Q: What does r2SCAN give for BiTeO₄F (space group C2/m, monoclinic)?
A: The n(Bi 6s) per atom summed over filled states is 1.8, the VBM-referenced center of mass of the occupied Bi 6s partial DOS is -7.40 eV, the n(Bi 6p) per atom summed over filled states is 1.1, the VBM-referenced center of mass of the occupied Bi 6p partial DOS is -4.13 eV, the n(Te 5s) per atom summed over filled states is 0.7 and the VBM-referenced center of mass of the occupied Te 5s partial DOS is -8.73 eV.

Task: estimate the r2SCAN result for C-type GaP₃O₉.
Answer: mh* (15° from a*) 5.9 m₀, mh at 15° to [001] 12 m₀ and hole effective mass along b 16 m₀

Q: What does r2SCAN give for ZrHf₂Si (space group Cmcm, orthorhombic)?
A: The PDOS(EF) of hafnium 5d orbitals per eV per atom of Hf is 0.80, the PDOS(EF) of zirconium 4d orbitals per eV per atom of Zr is 0.84 and the PDOS(EF) of silicon 3p orbitals per eV per atom of Si is 0.14.

Q: What does r2SCAN give for Ga₄ZnCa₅ (space group P4/mmm, tetragonal)?
A: The cell volume per atom is 24.3 A^3/atom.

Task: estimate the r2SCAN result for Sc4Ru2PdGa (space group R-3m).
Answer: interband ε2 at 0.5 eV 127, interband ε2 at 0.75 eV 69, interband ε2 at 1 eV 39, interband ε2 at 1.25 eV 20, interband ε2 at 1.5 eV 14 and interband ε2 at 2 eV 11

Task: estimate the r2SCAN + spin-orbit coupling result for TaSrRbS₄ (space group P2₁/m, monoclinic).
Answer: valence-band spin-splitting energy 0.00 meV, linear-in-k valence-band spin-splitting parameter 0.00 eV Å, magnitude of the conduction-band spin splitting 0.00 meV and coefficient α of the linear-in-k spin splitting in the conduction band 0.00 eV Å

Q: What does r2SCAN give for AgCa₃O₄ (space group Pm-3m, cubic)?
A: The unscreened Drude plasma frequency ħω_p is 3.28 eV, the lowest plasmon excitation energy is 1.92 eV, the width of the transparency window above the plasmon is 2.55 eV, the solar absorptance of an opaque sample is 55 %, the VLT (10 nm film) is 96 % and the average interband dielectric loss factor ε″ over the 800–2500 nm band is 4.4.

Q: What does r2SCAN+rVV10 give for CrTe2F (space group R-3m)?
A: The logarithmic derivative of the magnetic moment with respect to volume is 0.81 and the incompressibility K is 44.8 GPa.